Calculated properties

Formula  Space group  Functional  Resistivity–MFP product [10⁻¹⁶ Ω m²]  ρλ along the best axis [10⁻¹⁶ Ω m²]  (ρλ)_max (worst axis) [10⁻¹⁶ Ω m²]  Transport spin polarisation Pt (negative for minority spin) [%]
Nb2O3F3  I213, no. 199  PBEsol  21.0  21.0  21.0  0.00